Compound	Symmetry	Method	E_form [eV/atom]	measured
GdPd2Al3	P6/mmm	DFT-r2SCAN	-0.88	-
rock-salt CaO	Fm3̄m	DFT-r2SCAN	-3.22	formation enthalpy -635.1 kJ/mol (cubic, 298 K)
monoclinic NdGaTe₂	P2₁/m	r2SCAN+rVV10	-1.17	-
orthorhombic Ag₂ZnGeSe₂S₂	Pmn2₁	DFT-r2SCAN	-0.44	-
Li2SnSe3	Cc	r2SCAN+rVV10	-0.95	-
chalcopyrite MgSiAs2	I-42d	DFT-r2SCAN	-0.42	-
beta-Sn	I4₁/amd	DFT-r2SCAN	0.13	Sn (grey, Fd-3m): formation enthalpy -2.1 kJ/mol (298 K)
SrPd2As2	I4/mmm	DFT-PBEsol	-0.80	-
Hf3SiC	Cmcm	DFT-r2SCAN	-0.87	-
monoclinic CaCu₂SiTe₃S	Cm	r2SCAN+rVV10	-0.59	-
orthorhombic SrPdIn	Pnma	DFT-r2SCAN	-0.72	-
orthorhombic SrInON	Pca2₁	DFT-HSE06	-1.21	-
orthorhombic Rb₂Zn₃SiP₄	Ibam	r2SCAN+rVV10	-0.50	-
BiIn2Se3	Immm	r2SCAN+rVV10	-0.45	-
AgIn	Pm-3m	DFT-r2SCAN	0.05	-
tetragonal Fe₅Ga₃Ge₂	P4/mmm	DFT-r2SCAN	0.08	-
trigonal ordered Cd₀.₂Zn₀.₈S	P3m1	DFT-r2SCAN	-0.92	-
hexagonal PrMgPt	P6̄2m	DFT-r2SCAN	-0.95	-
triclinic CrNb(P₂O₇)₂	P1	r2SCAN+U	-2.56	-
orthorhombic Ba₃ZnIn	Pmc2₁	DFT-r2SCAN	-0.28	-
rhombohedral Zn₃BeS₄	R3m	B3LYP	-1.05	-
tetragonal Y₂Pd₂In	P4/mbm	DFT-r2SCAN	-0.92	-
orthorhombic CaPt₃O₆	Cmmm	DFT-r2SCAN	-1.24	-
hexagonal antiperovskite Ba₃SbN	-	rev-vdW-DF2	-0.99	-